Calculated properties

Formula	Space group	Case	Functional	Remark	Result
pristine Mo(110)	-	reaction MoCl5 → MoCl4* + Cl* at a full inhibitor layer of imidazole (bound by imidazole → C3H3N2* + ½ H2; 5.9 per nm²), less one molecule per cell,, at a gas pressure of 10 Pa, in a 1.54 nm² simulation cell	transition-state theory on optB88-vdW//r2SCAN+rVV10	not checked against measurements; each molecule is taken to wait as the bound ion; the adsorbed precursor is ionized, so this holds only at about one per cell; the product can fall back, so it assumes a further step that takes 1 s; with estimated vibrations	log₁₀ of the net reaction rate per surface site (s⁻¹) at 250 °C, side reactions ignored -3.7; log₁₀ of the net reaction rate per surface site (s⁻¹) at 400 °C, side reactions ignored -3.1; log₁₀ of the net reaction rate per surface site (s⁻¹) at 550 °C, side reactions ignored -2.8
model SiOCH: methylated a-SiO2, 2.8 Si-CH3 nm⁻², 1.4 OH nm⁻²	-	reaction Si(OH)(OtBu)3 → C12H27O4Si* + H* (by O-H scission, opening one of the surface's Si-O bonds; Si(OH)(OtBu)3 = tris(tert-butoxy)(hydroxy)silane), surface cell area 1.45 nm²	r2SCAN+rVV10	one patch of a glass that a learned potential made; the slab may have a lower form	dTS(H–O) of the bond formed in the reaction 1.17 angstrom; dTS(O–Si) of the bond formed in the reaction 1.87 angstrom; O–H separation at the saddle point for the bond that breaks 1.26 angstrom; O–Si separation at the saddle point for the bond that breaks 1.90 angstrom; lower bound on the imaginary frequency along the reaction coordinate at the transition state 954 cm-1
an O vacancy near the interface of amorphous HfO2 on amorphous InGa3Zn2O8	-	2.6 Å into the amorphous InGa3Zn2O8 from interface 2, at a site bonded to 1 Ga + 1 In + 1 Zn	HSE	one site in one model; a metastable level; the glass itself may hold the carrier; this method missed its lab check; includes rebonding	vertical trap level ET − EV(a-InGa3Zn2O8) for charge +1 → 0 3.38 eV; structural relaxation energy after vertical charging, q = +1 to q = 0 1.00 eV; vertical trap level ET − EV(a-InGa3Zn2O8) for charge 0 → +1 0.73 eV; structural relaxation energy after vertical charging, q = 0 to q = +1 1.64 eV; mass-weighted displacement ΔQ between charge states +1 and 0 10.6 amu^½ Å
bare alpha-Al2O3 (0001)	-	surface Al atom (bonded to 5 O; 0.7 Å below the adsorbate-free surface's top heavy atom) beside reacted AlEt3 (split into C2H5Al (on O) and 2 × C2H5 (on Al)), coverage = 0.73/nm2	r2SCAN+rVV10	other products may be lower	length of the shortest aluminum–oxygen bond 1.72 angstrom; max. Al-O bond distance 2.11 angstrom
the gas-phase dissociation Ru(C6H6)(C4H6)⁻ → Ru(C6H6)⁻ + 1,3-C4H6	-	ligand: butadiene	ωB97M-V//ωB97X-D3(BJ)	not checked against measurements; the ion is at best metastable	ΔE_diss(0 K) 2.46 eV
interstitial H2 molecule in a-GaZnO with Ga:Zn = 5:1	-	Fermi level at the bottom of the conduction band, with H2 gas as the reference state	HISS	a learned potential made the glass; not checked against measurements	std. dev. of E_form among sites neighboring voids where H2 does not dissociate (charge 0) 0.10 eV
diamond cubic Si	Fd-3m	interstitial Zn, charge +1, 1 unpaired electron, no free-carrier scattering, 1e20 defects/cm³	r2SCAN + T-matrix and Boltzmann transport	this method missed its lab check on dopants that give free carriers; leaves out scattering by the defect's spin or reorientation	lattice thermal conductivity at 300 K with a boundary scattering length of 20 nm 13.4 W/(m·K); lattice thermal conductivity at 300 K with a boundary scattering length of 100 nm 25.5 W/(m·K); lattice thermal conductivity at 300 K with a boundary scattering length of 1000 nm 39.5 W/(m·K)
the gas-phase dissociative electron attachment e⁻ + GaMe(NH2) → GaMe + NH2⁻	-	-	B2GP-PLYP-D3(BJ)//ωB97X-D3(BJ)	not checked against measurements	0 K thermochemical threshold energy 1.49 eV
bare Ru(0001)	-	surface Ru atom (bonded to 9 Ru, and to O and C of the adsorbate; level with the adsorbate-free surface's top heavy atom; one of 3 alike) beside intact adsorbed W(CO)6, coverage 0.99 per nm²	r2SCAN on r2SCAN+rVV10 geometries	at best metastable, as a reacted form is lower	ground-state Bader charge of Ru 0.17 e; Q_Bader of Ru (final state, incl. core-hole charge) -0.13 e; max–min spread in initial-state Ru 3d5/2 chemical shifts among like atoms 0.09 eV
Ni(tmeda)Cl2 adsorbed on Ni-terminated δ-Ni2Si(100) (axes b < a < c)	-	tmeda: tetramethylethylenediamine	detailed balance with unit sticking on r2SCAN+rVV10//rev-vdW-DF2	the same calculation in rev-vdW-DF2 missed its lab check on binding energies; may be bound too weakly, as this method favours another spin	log10(k_des/s⁻¹) at 200 °C -6.1; log10(k_des/s⁻¹) at 300 °C -2.0; log10(k_des/s⁻¹) at 400 °C 0.9
β-Si3N4	P63/m	Hg on Si's site, net spin 2 μB at charge 0 and 1 μB at charge -1	HISS	-	mass-weighted displacement ΔQ between charge states 0 and -1 3.16 amu^½ Å; maximum atomic displacement between charge states 0 and -1 0.20 angstrom
polar orthorhombic (Pca21) Hf0.5Zr0.5O2 with Ba on 3.12% of the cation sites and compensating vacancies on 1.56% of the O sites	-	(111) thin film under -2% biaxial strain, one quasirandom Zr16Hf15BaO63 supercell	r2SCAN+rVV10	-	unit-cell volume per cation site 33.01 Å^3; mean polar displacement of the anions from their fluorite sites 0.305 angstrom; half the trace of the in-plane stress tensor (tensile positive) -8.3 GPa